YIrGe$_{2}$ (Immm, orthorhombic) by r2SCAN meta-GGA -> rms displacement u$_{rms}$ of Y along [100] at T = 298 K 0.080 Å, rms displacement of Y along the b axis at 298 K 0.081 Å, √⟨u_c²⟩ of Y at 298 K 0.081 Å, rms displacement u$_{rms}$ of Ir along [100] at T = 298 K 0.068 Å, rms displacement of Ir along the b axis at 298 K 0.059 Å, √⟨u_c²⟩ of Ir at 298 K 0.068 Å
ordered Hg$_{0.5}$Cd$_{0.5}$S (P-4m2, tetragonal) by r²SCAN+rVV10 and r²SCAN -> highest electromechanical coupling k² in the thickness-shear mode 10.8 %, maximum effective transverse piezoelectric coefficient e$_{31}$,f 0.70 C/m², maximum energy harvesting figure of merit 3.6 GPa
(O$_{2}$)SnF$_{5}$ (C2, monoclinic) by r²SCAN+rVV10 and HSE06 (remark: signs depend on the cell's orientation) -> piezo constant e34 -0.14 C/m², piezo constant e36 -0.11 C/m²
KZnAs (P6$_{3}$/mmc, hexagonal) by r²SCAN + SOC (remark: The undoped crystal's own electrons and holes change the coefficient by 10 μV/K or more up to 10¹⁸ per cm³ at 900 K, and the second set's often at heavier doping and lower temperature too. Those values hang on the gap, and on giving electrons and holes the same relaxation time. r2SCAN usually makes a gap too narrow. HSE06 gives these bands a gap of 1.15 eV) -> electrical conductivity per relaxation time σ/τ of the undoped material at 600 K 0.0010 ×10¹⁸ per Ω m s, electrical conductivity per relaxation time σ/τ of the undoped material at 900 K 0.029 ×10¹⁸ per Ω m s
ordered MoSe$_{1.5}$S$_{0.5}$ (P3m1, trigonal) by r2SCAN meta-GGA -> dimensionless Fröhlich hole–LO-phonon coupling strength 0.030, electron polaron coupling constant α 0.031
Ag$_{2}$SiSe$_{3}$ (Cc, monoclinic) by r2SCAN meta-GGA -> NLO coefficient d$_{powder}$ 22.8 pm/V, largest nonlinear optical coefficient d with fundamental and second harmonic polarised in the same direction 35.5 pm/V, nonlinear optical Miller delta δ$_{M}$ 0.076 pm/V
Ag$_{5}$Al$_{3}$ (C2/m, monoclinic) by r2SCAN meta-GGA -> highest phonon energy ħω_max 36 meV
HfPdGa (P-62c) by r2SCAN meta-GGA -> rate of change of the top mode's frequency with pressure 2.9 cm-1/GPa, mode Grüneisen parameter of the highest-frequency phonon 1.96, lowest Grüneisen parameter among modes from 50 cm-1 upward 1.3, bulk modulus (K) 157 GPa
CaH$_{2}$P$_{4}$O$_{12}$ (P2$_{1}$/c, monoclinic) by r2SCAN meta-GGA -> highest polar LO phonon frequency 2891 cm-1
Al$_{4}$GeS$_{7}$ (Pmn2$_{1}$, orthorhombic) by r2SCAN meta-GGA -> aluminum phonon band centre 328 cm-1, germanium phonon band centre 124 cm-1, sulfur phonon band centre 242 cm-1
Ba2MnHfSe5 (Cmc21), at 300 K by r²SCAN+rVV10 -> phonon frequency below which 50% of the heat is carried for a grain size of 100 nm 38 cm-1, phonon frequency below which 90% of the heat is carried for a grain size of 100 nm 94 cm-1
LaBiO$_{4}$ (C2/c, monoclinic) by r²SCAN + SOC (remark: The undoped crystal's own electrons and holes change the coefficient by 10 μV/K or more up to 10¹⁸ per cm³ at 900 K, and the second set's often at heavier doping and lower temperature too. Those values hang on the gap, and on giving electrons and holes the same relaxation time. r2SCAN usually makes a gap too narrow. HSE06 gives these bands a gap of 2.49 eV) -> electrical conductivity per relaxation time σ/τ of the undoped material at 900 K 0.0015 ×10¹⁸ per Ω m s
lanthanum orthotellurate (P2$_{1}$2$_{1}$2$_{1}$, orthorhombic) by r2SCAN meta-GGA -> cell volume per atom 15 Å³ per atom
KLi2(OH)3 (P21/m) by r²SCAN+rVV10 -> cell volume per atom 9 Å³ per atom
YWN$_{3}$ (C2/c, monoclinic) by r2SCAN meta-GGA -> dimensionless Fröhlich hole–phonon coupling constant 1.54, h⁺ polaron binding energy 100 meV, polaron mass for holes 1.5 m_0, averaged LO-phonon energy E$_{LO}$ 65 meV
NiV2Te2O10 (P-1) by r²SCAN+U -> formation energy -1.7 eV atom⁻¹